Computed values

Si₂BP in I4̄2d, no. 122 by r2SCAN → volume 15.2 Å³/atom
Ba2MnO4 in Pnma by r2SCAN → E_form -2.61 eV per atom
Sr₂Eu₂In₂N in I4₁/amd, no. 141 by r²SCAN+rVV10 → shear modulus 30 GPa, elastic modulus (E) 72 GPa
TiNb₃O₆ in R3̄, no. 148 by r2SCAN → electron Fröhlich coupling constant α 1.61, large-polaron binding energy Ep (electrons) 108.8 meV, Fröhlich hole–LO-phonon coupling constant α 1.77, large hole polaron binding energy 120.2 meV, electronic dielectric constant used for the polaron calculation 9.39, ε_static (polaron model input) 22.3
CoTe₇S₇O₂₉(SO₃) in P1, no. 1 by r²SCANh (remark: the magnetic order is undecided) → magnetic moment per atom 0.06 Bohr magnetons per atom
(110)-oriented Lu₇Bi₈HfO₃₂ surface in I4, no. 79 by r2SCAN → surface energy σ 1.24 J/m2
Ir₃Si₄ in Pnma, no. 62 by r2SCAN → magnetic moment per atom 0.00 Bohr magnetons per atom
(100)-oriented Ti₄Cu₂In₅ surface in P2/m, no. 10 by r2SCAN → WF 4.40 eV